First-principles data

amorphous InGaZnO₄, Zn atom (with a share of the trapped electrons; neighbours O at 1.99, 2.02 and 2.03 Å; nearest metal In at 2.55 Å; 5.51 Å from the defect) at interstitial H (charge -1; as a hydroxyl; nearest metals Zn at 2.5 Å, Ga at 2.6 Å, Ga at 2.6 Å, Zn at 2.7 Å and In at 3.0 Å)
functional: r2SCAN meta-GGA
remark: not checked against measurements; a learned potential made the glass; it may ionize in a larger cell; metals trap two of the electrons, and in HSE06 such forms are almost never as stable as charge +1; includes a lasting rearrangement of the glass; without the cell's charged background, about 0.2 eV higher per unit of positive charge; with the core hole its sign may differ
Zn 1s XPS binding energy shift (initial-state approximation) referenced to the mean of all Zn sites in the defect-free film: 0.71 eV
initial-state chemical shift of the Zn 1s XPS binding energy from the same atom's defect-free value: 0.52 eV